Task: estimate the r2SCAN+rVV10 result for a C atom (bonded to 3 H and O; one of 2 alike) of intact adsorbed SiMe2(OMe)2 on clean Cu(111) surface (adsorbate coverage of 1.14 per nm²).
Answer: bond length C-H 1.09 Å, bond length C-O 1.43 Å and height above the adsorbate-free surface's top heavy atom 2.9 Å

Task: estimate the r2SCAN+rVV10 result for a C atom (bonded to 3 H and O) of intact adsorbed MeOH on (1̄11)-oriented monoclinic HfO₂ with a hydroxylated surface holding 2.3 terminal OH, 2.3 bridged OH and 2.3 H₂O per square nanometre (adsorbate coverage of 0.76 per nm²).
Answer: bond length C-H 1.09 Å, bond length C-O 1.43 Å and height above the adsorbate-free surface's top heavy atom 1.5 Å

Task: estimate the r2SCAN+rVV10 result for a C atom (bonded to H and 2 C, and to Mo of the surface; C-C 1.47 Å, C-surface Mo 2.25 Å; one of 2 alike) of intact adsorbed (benzene)(1,3-cyclohexadiene)ruthenium on clean Mo(110) surface (adsorbate coverage of 0.89 per nm²) (remark: partly dissociated, with a bond stretched by over 18%).
Answer: bond length C-H 1.09 Å and height above the adsorbate-free surface's top heavy atom 2.3 Å

Task: estimate the r2SCAN+rVV10 result for a C atom (in C2H5S; bonded to 3 H and C) of reacted EtSH (split into C2H5S (on W) and H (on W)) on W(110) with one threefold-site O atom per two top-layer W atoms (2×1 periodicity) (adsorbate coverage of 0.88 per nm²) (remark: other products may be lower).
Answer: bond length C-H 1.09 Å, bond length C-C 1.51 Å and height above the adsorbate-free surface's top heavy atom 2.6 Å

Q: What does r2SCAN+rVV10 give for a C atom (in C4H11NSi; bonded to 2 H, N and C; one of 2 alike) of reacted SiH3(NEt2) (split into C4H11NSi (on O and Ru) and 2 × H (on Ru)) on O(2×2)/Ru(0001) surface with hcp-site O at 1/4 ML coverage (adsorbate coverage of 0.99 per nm²) (remark: other products may be lower)?
A: The bond length C-H is 1.10 Å, the bond length C-N is 1.49 Å, the bond length C-C is 1.52 Å and the height above the adsorbate-free surface's top heavy atom is 1.8 Å.

Task: estimate the r2SCAN+rVV10 result for a C atom (bonded to 3 H and Si; one of 2 alike) of intact adsorbed SiMe2(NMe2)2 on bare TiO₂ anatase (101) surface (adsorbate coverage of 0.86 per nm²).
Answer: bond length C-H 1.09 Å, bond length C-Si 1.86 Å and height above the adsorbate-free surface's top heavy atom 2.4 Å